Calculated properties

ordered ZnSi₀.₂₅Ge₀.₇₅O₃ (space group Cm), biaxial ε∥ = +1%, (010) plane | HSE06 | distance from Zn to its farthest first-shell neighbor 1.981 Å | out-of-plane strain ε⊥ for the (010) orientation -0.164 %
ordered Sc₀.₆₂₅Ga₀.₃₇₅N (space group C222) | r2SCAN | volume 11 Å³ per atom
Cu₃AgPb₂Te₆ (space group P1), -1.5% [001] uniaxial strain | HSE06 | theoretical band gap Eg 0.0 eV
MgCdSnPbS₄ (space group I4̄) | HSE06 | electron band mass 0.51 m_0
CdGeCl₄ (space group C2/m) | rev-vdW-DF2 | K0 21 GPa
Cu₂NiAl₃ (space group P4/mmm) | SCAN | DOS within ~0.2 eV of EF 0.205 states/eV per atom
TiCo₂PtAl₂ (space group Amm2) | PET-OMat-S (machine-learned potential) | lowest Γ-point phonon frequency excluding acoustic modes (imaginary reported as negative) 105.2 cm⁻¹
Sc₂ZrPd (space group P4/mmm) | MACE-MPA-0 (machine-learned potential) | c44 42.28 GPa | Poisson's ratio (Voigt–Reuss–Hill average) 0.319 | longitudinal sound velocity vl (polycrystalline) 4.619 km s⁻¹ | speed of sound (shear waves, polycrystal) 2.382 km s⁻¹ | Debye temperature from elastic constants 289.6 K